Simulation summary

Q: What does r2SCAN with semicore states give for an In atom (bonded to 5 O at 2.05 to 2.16 Å) in In-Ga-Zn oxide (amorphous, 4:1:1 metal atomic ratio) (quenched sample no. 3, free of defects) (remark: such values missed their lab check, which had only other elements; a learned potential made the glass)?
A: The ¹¹⁵In nuclear quadrupole coupling constant (C_Q) is 196 MHz.

Task: estimate the r2SCAN+rVV10 result for HfO₂, orthorhombic, space group Pbcn (No. 60) (pinned to the (001) surface mesh of the polar phase at +1% biaxial strain, own lowest-energy film orientation) (remark: not checked against measurements).
Answer: minimum pseudocubic lattice parameter 5.069 Å, intermediate pseudocubic lattice parameter 5.283 Å and max(apc, bpc, cpc) 5.569 Å

Task: estimate the transition-state theory on rev-vdW-DF2//r2SCAN+rVV10 result for the reaction Ru(chd)(CO)3 → C9H7O3Ru* + H* (by C-H scission, on the surface's metal atoms; Ru(chd)(CO)3 = tricarbonyl(1,3-cyclohexadiene)ruthenium) at a full inhibitor layer of pyridine (bound by pyridine → C5H4N* + ½ H2; 4.5 per nm²) on bare TiN(100) surface (1.78 nm² supercell, gas pressure 10 Pa) (remark: not checked against measurements; from a constrained structure, not a true saddle; its electronic state is in doubt; the final products' energy is unknown; with estimated vibrations).
Answer: log10 of the net rate per site in s⁻¹ at 150 °C, ignoring competing reactions -39.0, log10 of the net rate per site in s⁻¹ at 250 °C, ignoring competing reactions -31.9 and log10 of the net rate per site in s⁻¹ at 350 °C, ignoring competing reactions -27.0

Task: estimate the transition-state theory on r2SCAN-D4//PBE0-D3(BJ) result for the gas-phase reaction SiMe3(NEtMe) → SiMe3(NHMe) + C2H4 (remark: not checked against measurements).
Answer: log10 of the high-pressure-limit rate constant in s⁻¹ at 200 °C -16.3, log10 of the high-pressure-limit rate constant in s⁻¹ at 300 °C -11.2 and log10 of the high-pressure-limit rate constant in s⁻¹ at 400 °C -7.5

Task: estimate the rev-vdW-DF2 result for CH/Mo(111) (1.2 nm² surface supercell) (remark: the surface itself rearranges).
Answer: E_f per adsorbate at 13.3 nm⁻² (average, referenced to CH₄(g) and H₂(g)) 1.21 eV

Q: What does r2SCAN with semicore states give for an O atom (bonded to 1 Ga and 3 Zn at 1.82 to 2.40 Å) in amorphous gallium zinc oxide with an atomic Ga:Zn ratio of 1:2 (quenched sample no. 1, free of defects) (remark: such values missed their lab check; a learned potential made the glass)?
A: The ¹⁷O quadrupolar coupling constant C_Q is 3.45 MHz.

Q: What does RPBE//rev-vdW-DF2 give for MoOBr₃(ads) → MoOBr₂(ads) + Br(ads) on Si-terminated tetragonal MoSi₂(112) (remark: this method puts whole depositions too far uphill)?
A: The ΔE of reaction with adsorbates at infinite separation is -0.74 eV.

Task: estimate the DFT-r2SCAN result for the Σ29 (730)[001] symmetric tilt grain boundary in bcc W.
Answer: maximum interstitial hole radius (hole center to nearest nucleus) 2.19 Å

Q: What does ωB97M-V/SMD//B3LYP-D4 with no outer waters give for aqueous [Ta(SO3)(OH)3(H2O)] (distorted octahedral, singlet, ligand bound by 2 O; ligand, in any protonation state: sulfite)?
A: The energy of the highest occupied molecular orbital is -9.893 eV, the LUMO energy (may be a diffuse state) is 0.697 eV, the solvation energy ΔE_solv in implicit solvent is -173.3 kJ/mol and the dipole magnitude is 12.91 D.

Q: What does DFT-r2SCAN give for an O atom (bonded to 2 Ga and 1 Zn; 2.82 Å from the defect) at an O vacancy holding one H (charge -1; as H on metal; the missing O was bonded to 2 In and 1 Ga; nearest metals Ga at 1.7 Å, In at 2.6 Å, Ga at 3.2 Å, Zn at 3.3 Å and In at 3.5 Å) in a-InGaZnO₄ at a low density of 4.75 g/cm³ (remark: such values missed their lab check; a learned potential made the glass; it may ionize in a larger cell; metals trap two of the electrons, and in HSE06 such forms are almost never as stable as charge +1; the sign means little, as η is near 1)?
A: The ¹⁷O quadrupolar coupling constant C_Q is 5.13 MHz and the asymmetry parameter η of the electric field gradient tensor is 0.94.

Q: What does DFT-r2SCAN give for Cl hopping between interstitial positions in Ru [P6₃/mmc] (at the top of the highest barrier on the 3D diffusion pathway, 7 Ru neighboring Cl)?
A: The shortest chlorine-ruthenium distance is 2.04 Å, the distance between the Cl atom and the closest Ru site of the perfect lattice is 1.52 Å and the chlorine hopping distance is 1.60 Å.

Task: estimate the harmonic transition-state theory on rev-vdW-DF2 result for the reaction Mo((CH3)3CNH)(NH2)* → Mo(NH2)* + (CH3)3CNH* on Mo/N-terminated β-Mo2N(001) (remark: this method missed its lab check on barriers).
Answer: log10 of the backward rate constant in site⁻¹ s⁻¹ at 300 °C and unit coverages 11.3

Q: What does DFT-HSE06 give for a substitutional Ca impurity at the Si site (CaSi) in 4H-SiC (global-minimum configuration found for each charge state) (remark: not checked against measurements)?
A: The lowest of the three principal elastic dipole components, charge -2, Fermi level pinned to the VBM (positive = lattice dilation) is 21.4 eV, the elastic dipole tensor, middle principal component, q = -2, EF at VBM, positive if the defect expands the lattice is 21.4 eV and the maximum principal elastic dipole, charge -2, EF − E_VBM = 0 (positive for expansion) is 22.7 eV.

Task: estimate the r2SCAN+rVV10 result for a vacuum-separated ZrO₂ (111) slab containing 5 cation planes and constructed from the non-centrosymmetric orthorhombic structure (space group Pca2_1) (c as the polar axis, biaxial strain of +3%, no adsorbates) (remark: not checked against measurements; includes the effect of the field from its faces' net charge).
Answer: half the slab's total excess 2D stress along the 7.39 Å lattice vector (tensile positive) 1.68 N/m, excess stress per surface transverse to the 7.39 Å cell edge (positive values tensile) -0.44 N/m and absolute in-plane excess shear stress per surface parallel to the 7.39 Å cell edge 0.03 N/m

Task: estimate the r2SCAN+rVV10 result for Ag single atom + 2 V_S (adjacent, both top layer) in free-standing 1H-MoS₂ monolayer (remark: this method missed its lab check).
Answer: E_ads at the most favorable site, referenced to the isolated atom, positive for binding 2.69 eV, transition-state energy for penetration relative to the free atom 2.61 eV, lowest-energy-site energy with respect to bulk silver 0.48 eV, saddle-point energy for Ag permeation through the sheet, relative to bulk Ag 5.77 eV, ΔE_min (ref. adatom on pristine sheet) -1.82 eV and ETS for penetration vs. adatom on the pristine sheet 3.47 eV

Q: What does r2SCAN+rVV10 give for the reaction Si-O + H2O → Si-OH + H-O of one molecule with one Si-O bond in amorphous Si2N2O (at one 1.61 Å bond picked as typical, with the attacked Si bonded to 3 O and 1 N, and the leaving O to 2 Si at an angle of 122° to the bond) (remark: this method missed its lab check on reaction energies; a learned potential made the glass; other bonds change too; the attacked bond doesn't fully break)?
A: The reaction energy ΔE referenced to the isolated molecule and the bare glass, negative if favorable is 1.45 eV.

Task: estimate the B3LYP-D4/C-PCM with 12 explicit outer waters result for aqueous [Sb(HO2)3(OH)3]⁻ (octahedral, singlet, ligand bound by 3 O, protonated at O ×3; ligand, in any protonation state: peroxide).
Answer: average Sb–O(ligand) bond length 2.076 Å, ⟨r(Sb–OOH)⟩ 1.999 Å, count of donated hydrogen bonds to outer-sphere water 5 and number of solute–outer water hydrogen bonds with the solute as acceptor 9

Task: estimate the B2GP-PLYP-D3(BJ)//ωB97X-D3(BJ) result for the dissociation of SiCl(NCO) into Si(NCO) and Cl in the gas phase (remark: not checked against measurements).
Answer: BDE at 0 K 4.39 eV

Q: What does r2SCAN+rVV10 give for a surface O atom (bonded to H and Si, and to La of the adsorbate; donating an H bond to O; 0.4 Å below the adsorbate-free surface's top heavy atom) beside the adsorbed product of the step La-O-H* + HfCl4 → La-O-HfCl3* + HCl (earlier: LaCp3 binds at O-H and loses Cp as CpH, then H2O replaces the grafted group's Cp with OH, releasing CpH (twice)) on α-cristobalite SiO2(101) with 4.9 single silanols per nm² (coverage 0.61 per nm²) (remark: the product may have lower forms)?
A: The oxygen–hydrogen bond length is 1.00 Å, the oxygen–silicon bond length is 1.62 Å, the bond length between surface O and adsorbate La is 2.79 Å and the hydrogen-bond distance from the donated H to the O acceptor is 1.71 Å.

Task: estimate the r2SCAN-D4//ωB97X-D3(BJ) result for the gas-phase dissociative ionization e⁻ + CrOF2 → CrF2 + O⁺ + 2 e⁻ (remark: not checked against measurements).
Answer: minimum energy thermochemically required for the reaction at 0 K 19.09 eV

Q: What does rev-vdW-DF2 give for the surface reaction CH₂CCH₂_ads → CH₂CCH_ads + H_ads on single-crystal Ir(211) (remark: not checked against measurements)?
A: The ΔE of reaction with adsorbates at infinite separation is -0.48 eV.

Task: estimate the r2SCAN+rVV10 result for the reaction Si-H + HBr → Si-Br + H2 of one molecule with one Si-H bond in hydrogenated amorphous silicon nitride (SiN:H) with 20% H (modelled as Si44N62H26) (at one 1.47 Å bond picked as typical, with the attacked Si bonded to 1 H and 3 N, and the leaving H to 1 Si, in the product) (remark: the glass is a bond-switching model).
Answer: Si(attacked)–Br(molecule) distance 2.32 Å

Task: estimate the ωB97X-D3(BJ) result for the reactant complex of the gas-phase ligand exchange Ru(Me-amd)2(CO)2 + BH3 → RuH(Me-amd)(CO)2 + BH2N(C(CH3)(NCH3))(CH3) (singlet; Me-amd: N,N'-dimethylacetamidinate).
Answer: interatomic distance R(Ru-N) for the bond cleaved during the reaction 2.09 Å, Mayer bond index of the Ru-N bond that the reaction cleaves 0.83, interatomic distance R(B-H) for the bond cleaved during the reaction 1.22 Å, Mayer bond index of the B-H bond that the reaction cleaves 0.93, separation of the ruthenium and hydrogen atoms between which the reaction forms a bond 3.29 Å and Mayer bond index of the Ru-H bond that the reaction creates 0.00

Q: What does r2SCAN+rVV10 give for tetragonal (P42/nmc) Hf₀.₅Zr₀.₅O₂:Sc with Sc at a cation-site fraction of 12.5% and compensating V_O at an O-site fraction of 3.12% (on a (001) polar-phase template at -2% epitaxial strain, in its own energetically favored orientation, one Hf₁₄Zr₁₄Sc₄O₆₂ quasirandom configuration) (remark: not checked against measurements)?
A: The mean high-frequency relative permittivity is 4.88.